{"compound": "antiferrodistortive strontium titanium trioxide", "system": "Pd_Ti defect, charge -1, spin 1/2, about C1 symmetry, nucleus: Pd with 6 O at 1.99 to 2.13 Å, part of the defect and with the most spin", "method": "r2SCAN on HSE06 geometries", "remark": "transition-metal guests' couplings missed their lab check; some of the distortion may be the host's own; the orbital term is left out, and may be large", "axial ¹⁰⁵Pd hyperfine coupling b (A∥ = a + 2b) [MHz]": -35.0}
{"compound": "Cd-site-doped CdTe (F-43m) with 9.0×10²⁰ Na atoms per cm³ (6.25% of that sublattice)", "system": "periodic array of neutral dopants, at the undoped r2SCAN+rVV10 lattice, no spin-orbit coupling", "method": "TASK on r2SCAN geometries", "remark": "the same calculation in HSE06 missed its lab check", "calculated change in the band gap on doping (between the host-like band edges) [eV]": 0.147}
{"compound": "amorphous InGaZnO4", "system": "reaction Ga-O + CH3OH → Ga-OCH3 + H-O of one molecule with one Ga-O bond, at one 1.86 Å bond picked as typical, with the attacked Ga bonded to 5 O, and the leaving O to 2 Ga, 1 In and 1 Zn at angles of 91°, 100° and 158° to the bond", "method": "r2SCAN+rVV10", "remark": "barely checked against measurements; a learned potential made the glass; other bonds change too; probably about 0.2 eV too low, to judge by coupled cluster on molecules; the search is unsure in glasses with a metal; the attacked bond doesn't fully break", "activation barrier (from the molecule's lowest state beside the bond) [eV]": 0.79}
{"compound": "hydroxylated α-Al2O3(0001), with 15.3 bridging OH per nm²", "system": "C atom (in a molecule with no bond to the surface; bonded to 3 H and O; one of 3 alike) of intact adsorbed SiPh(OMe)3, coverage 0.73 per nm²", "method": "PBEsol ΔSCF on r2SCAN+rVV10 geometries", "remark": "its lab check passed, but had no case like this", "core-level C 1s binding energy (from the vacuum level of the adsorbate-free surface, calibrated to one measured line) [eV]": 291.42}
{"compound": "O-vacancy defect in an a-In-Ti-O film composition of In:Ti = 5:1 (atomic)", "method": "DD-PBE0", "remark": "a learned potential made the glass; not checked against measurements; single trapped electrons weren't searched, and may be lower in hybrids; leaves out sites that trap nothing; some of its traps are shallow in r2SCAN, and may ionise in a larger cell", "standard deviation over sites of the transition level (+2/0) [eV]": 0.35, "standard deviation over sites of the transition level (+2/0, after any downhill hop at each charge) [eV]": 0.32, "standard deviation over sites of the transition level (+2/0, with both charges kept at one site) [eV]": 0.41}
{"compound": "ZrSiO4", "space_group": "I41/amd", "system": "Al on Si's site next to interstitial H, charge 0, atom: Al with 4 O at 1.70 to 1.80 Å, part of the defect", "method": "DFT-r2SCAN", "Bader charge of Al (ground state) [e]": 2.46}
{"compound": "Si2H6 on Si-terminated NbSi2(10-12) with 16.3 F atoms per nm² preadsorbed", "system": "1.53 nm² cell", "method": "r2SCAN+rVV10//rev-vdW-DF2", "remark": "the same calculation in rev-vdW-DF2 missed its lab check on clean surfaces; the surface itself rearranges; it may split as it lands; the layer has a lower arrangement that the search missed; may include a further rebuilding of the surface", "adsorption energy (negative if bound) [eV]": -0.34}
{"compound": "OsSi (osmium monosilicide)", "space_group": "Pm-3m, No. 221", "system": "free-standing 0.62 nm thick (110) film, 3 atomic layers", "method": "PBEsol on rescaled r2SCAN geometries", "remark": "not checked against measurements", "excess energy over the bulk crystal (0 K) [eV/atom]": 0.542, "excess energy per nominal surface area (0 K) [J/m²]": 2.13}
{"compound": "W(110) (clean surface)", "system": "C atom (bonded to H, N and 2 C; one of 2 alike) of intact adsorbed SiH3(NiPr2), coverage 0.88 per nm²", "method": "r2SCAN on r2SCAN+rVV10 geometries", "remark": "partly dissociated, with a bond stretched by over 18%; at best metastable, as a reacted form is lower", "Bader charge of C (ground state) [e]": 0.42, "range of the initial-state C 1s shifts over the like atoms (highest less lowest) [eV]": 0.06}
{"compound": "fluorinated (111) facet of bixbyite In2O3 carrying 3.4 F per square nanometre", "system": "reaction In(OH)* + 2 F* → In vacancy + InF2(OH)(g) at a top In atom (originally bonded to 3 O and 3 F), 1.78 nm² cell", "method": "ωB97M-V//r2SCAN+rVV10", "remark": "not checked against measurements", "desorption energy of the etch product [eV]": 6.80}
{"compound": "Si3N4 on the polar faces of Al0.25Ga0.75N", "system": "N dangling bond (backed by two Si and one Ga) (charge -1; 1.1 Å into the amorphous Si3N4 from the interface at the metal face (0001) of Al0.25Ga0.75N; nearest its centre are N at 0.0 Å, Si at 1.7 Å and Si at 1.7 Å) in a stack", "method": "PBEsol on HSE06 geometries", "remark": "atoms' shifts narrowly missed their lab check; one small model of the interface", "initial-state N 1s binding-energy shift caused by the defect (one atom 3.3 Å from the defect's centre) [eV]": -0.42}
{"compound": "GaAs (gallium monoarsenide)", "system": "C_As–V_As pair, net spin 0 μB at charge 0 and 1 μB at charge -1, in a metastable form at charge 0", "method": "HISS", "remark": "one charge is never the lowest (negative U); this method missed its lab check", "transition level above valence band (0/-1) [eV]": 1.36, "transition level below conduction band (0/-1) [eV]": 0.36}
{"compound": "GaP (gallium monophosphide)", "system": "As_Ga defect, net spin 1 μB at charge +1 and 0 μB at charge 0", "method": "DD-r2SCAN", "remark": "such barriers missed their lab check, and real ones can be far lower", "classical capture barrier from the configuration-coordinate curves (electron capture at charge +1) [eV]": 1.53, "Marcus capture barrier (electron capture at charge +1) [eV]": 1.40, "classical capture barrier from the configuration-coordinate curves (hole capture at charge 0) [eV]": 2.07, "Marcus capture barrier (hole capture at charge 0) [eV]": 1.43}
{"compound": "MgZn3Se4", "space_group": "P-43m, No. 215", "system": "Al_i defect, an ordered alloy", "method": "DD-RSH-CAM", "remark": "a lower state may be missing; a further charge may be stable; this method missed its lab check", "highest stable charge [e]": 3, "lowest stable charge [e]": -1}
{"compound": "gaseous InMe2Br", "system": "name: bromodimethylindium", "method": "binary-encounter-Bethe (BEB) theory on Hartree-Fock orbitals with an ωB97M-V threshold", "remark": "this method missed its lab check", "peak total electron-impact ionization cross section [Å²]": 14.0}
{"compound": "zinc-blende BP", "space_group": "F-43m", "system": "Br on P's site", "method": "G0W0 from r2SCAN + r2SCAN relaxation energies", "remark": "not converged with the cell's size; not checked against measurements", "transition level above valence band (+2/+1) [eV]": 1.00, "transition level above valence band (+1/0) [eV]": 1.68}
{"compound": "Si(111), with one H on each top Si atom, then modified (H replaced by Br: 0.9 per nm²)", "system": "recoil ejection of SiBr from the surface, kick along the outward normal to the group SiBr as a whole, which has 3 Si-Si bonds to the surface and whose Si lies 2.26 Å below the highest atom, 1.15 nm² cell at 0 K, one trajectory after a recoil of 18.78 eV", "method": "r2SCAN molecular dynamics", "force pulling the SiBr back (at 73.42 fs) [eV/Å]": 1.53, "force pulling the SiBr back (at 87.69 fs) [eV/Å]": 0.89, "force pulling the SiBr back (at 100.46 fs) [eV/Å]": 0.53}
{"compound": "reaction Hf(HCl)Cp(NH)Cl* → HfCp(NH)Cl* + HCl* on Hf/N-terminated HfN(100)", "method": "r2SCAN+rVV10//rev-vdW-DF2", "remark": "the same calculation in rev-vdW-DF2 missed its lab check; only an estimate, as no saddle converged; a reactant or product has no intact minimum", "activation barrier from the adsorbed reactant [eV]": 0.19}
{"compound": "bare Co(0001)", "system": "ordered monolayer of the phosphonic acid C18H39O3P (R-PO(OH)2 → RPO3H* + ½ H2, R = octadecyl)", "method": "optB88-vdW on rev-vdW-DF2 geometries", "remark": "this kind of calculation missed its lab check", "packing density with the lowest energy per molecule (out of 3.17, 3.81 and 4.76) [molecules/nm²]": 4.76}
{"compound": "non-crystalline Ga-Zn oxide of metal composition Ga:Zn = 5:1", "system": "Ga atom (bonded to 5 O; 2.18 Å from the defect) at an O vacancy holding one H (charge +1; as H on metal; the missing O was bonded to 2 Ga and 1 Zn; nearest metals Ga at 1.8 Å, Ga at 2.2 Å, Zn at 2.4 Å, Ga at 2.9 Å and Ga at 3.1 Å)", "method": "LAK on r2SCAN geometries", "remark": "such values missed their lab check; a learned potential made the glass", "quadrupole coupling C_Q of ⁷¹Ga [MHz]": 25.2}
{"compound": "gaseous SrS", "system": "name: strontium monosulfide", "method": "binary-encounter-Bethe (BEB) theory on G0W0 levels//ωB97X-D3(BJ)", "remark": "this method missed its lab check", "peak total electron-impact ionization cross section [Å²]": 15.8}
{"compound": "β-Si3N4(0001) functionalized with NH2 at 6.0/nm² and NH at 6.0/nm²", "system": "gain peak (mostly the N-H stretch of hydrogen-bonded NH bonded to two Si; the lower in wavenumber of 2 such) in the infrared difference spectrum (after less before, reacting groups only, field normal to the surface, 20 cm-1 line width) of the step N-H* + SiHCl3 → N-SiHCl2* + HCl, 1.5 nm² cell", "method": "r2SCAN+rVV10", "remark": "such values missed their lab check in r2SCAN+rVV10; the product may have lower forms", "harmonic wavenumber [cm-1]": 3219}
{"compound": "wurtzite GaN", "space_group": "P63mc", "system": "Li on Ga's site next to interstitial F, net spin 1 μB at charge 0 and 0 μB at charge -1", "method": "HSE06 + one-dimensional multiphonon theory", "remark": "the same atoms are lower as another defect; from an extrapolated curve; near or past the s-wave limit, so it only shows fast capture; such values missed their lab check badly, and real capture can be far faster", "direct multiphonon capture cross-section at 300 K (hole capture at charge -1) [cm²]": 8.2e-14, "direct multiphonon capture cross-section at 150 K (hole capture at charge -1) [cm²]": 1.2e-13, "direct multiphonon capture cross-section at 450 K (hole capture at charge -1) [cm²]": 7.2e-14, "direct multiphonon capture coefficient at 300 K (hole capture at charge -1) [cm³/s]": 8.2e-07, "activation energy of the capture cross-section near 300 K (hole capture at charge -1) [eV]": -0.01}
{"compound": "CdTe (cadmium(II) telluride)", "system": "O_Te defect, with the pure elements as reservoirs", "method": "DFT-HSE06", "remark": "not checked against measurements", "formation energy with Fermi level in mid gap [eV]": 0.08, "most stable charge with Fermi level in mid gap [e]": 0.00, "formation energy with Fermi level at valence band top (charge 0) [eV]": 0.08}
{"compound": "HfO2 (Pca2₁)", "system": "clamped to the polar phase's (101) plane at +3% biaxial strain, in its own lowest orientation", "method": "r2SCAN+rVV10", "volume per cation site [Å³]": 34.28, "mean in-plane stress (positive if tensile) [GPa]": 10.0}
{"compound": "non-crystalline In-Zn oxide of metal composition In:Zn = 5:1", "system": "Zn atom (bonded to 4 O; 2.70 Å from the defect) at an O vacancy holding one H (charge -1; as H on metal; the missing O was bonded to 3 In; nearest metals In at 1.7 Å, In at 1.9 Å, In at 2.3 Å, Zn at 3.0 Å and In at 3.8 Å)", "method": "HSE06 on r2SCAN geometries", "remark": "such values missed their lab check; a learned potential made the glass; it may ionize in a larger cell; metals trap two of the electrons, and in HSE06 such forms are almost never as stable as charge +1", "quadrupole coupling C_Q of ⁶⁷Zn [MHz]": -23.6}
{"compound": "CF2C(O)CC(CF3)O* → CF3C(O)CC(CF)O* + F* step on the (101) face of Al/Cu-terminated θ-CuAl2", "method": "r2SCAN+rVV10//rev-vdW-DF2", "remark": "the same calculation in rev-vdW-DF2 missed its lab check; the surface itself rearranges", "activation barrier from the adsorbed reactant [eV]": 0.50}
{"compound": "Ge (germanium)", "system": "Ir_Ge defect, charge -1, no free-carrier scattering, 1e20 defects/cm³", "method": "PBEsol (partly with r2SCAN force constants) + T-matrix and Boltzmann transport", "remark": "the same calculation in r2SCAN missed its lab check on dopants that give free carriers; rough, as its electronic state depends on the k-points; the host's gap nearly or wholly closes in this functional; the force constants are rough; sensitive to a small gap between the defect's levels", "lattice thermal conductivity at 200 K [W/(m K)]": 20.3, "lattice thermal conductivity at 400 K [W/(m K)]": 13.7, "lattice thermal conductivity at 600 K [W/(m K)]": 10.4}
{"compound": "a-Ti60Al15C25", "system": "melt-quenched", "method": "DFT-PBEsol", "remark": "some light atoms bonded to each other; a learned potential made the glass", "shortest distance from Al to the nearest Al [Å]": 2.49, "shortest distance from Al to the nearest C [Å]": 1.96, "shortest distance from Al to the nearest Ti [Å]": 2.53, "shortest distance from C to the nearest C [Å]": 1.43, "shortest distance from C to the nearest Ti [Å]": 1.97, "shortest distance from Ti to the nearest Ti [Å]": 2.38}
{"compound": "bare wurtzite ZnO(10-10)", "system": "ordered monolayer of the carboxylic acid C9H18O2 (R-COOH → RCOO* + H*, R = octyl, H* on a surface anion)", "method": "r2SCAN+rVV10 on rev-vdW-DF2 geometries", "remark": "not checked against measurements; a small difference, which magnifies errors", "reaction energy per added molecule (on going from 2.98 to 3.98 per nm², negative if favourable) [eV]": -1.9, "reaction energy per added molecule (on going from 3.98 to 4.47 per nm², negative if favourable) [eV]": -1.9}
{"compound": "gaseous AsH2(NiPr2)", "system": "name: (diisopropylamino)arsine", "method": "binary-encounter-Bethe (BEB) theory on G0W0 levels//ωB97X-D3(BJ)", "remark": "this method missed its lab check", "peak total electron-impact ionization cross section [Å²]": 25.1}
{"compound": "a free-standing (001) film of 6 cation layers cut from polar orthorhombic (Pca21) ZrO2", "system": "polar axis c, 1×2 cell, with 2 × (OH⁻ added on the positive face and H⁺ added on the negative face), doped with 1 Ta for Zr and 1 N for O per 53 Å² cell, dopants in the outermost cation layer at the polarization's positive face", "method": "r2SCAN+rVV10", "remark": "not checked against measurements; includes a lasting rearrangement of the host", "solution energy (taking up monoclinic TaON and giving off monoclinic ZrO2) [eV per Ta]": -0.637}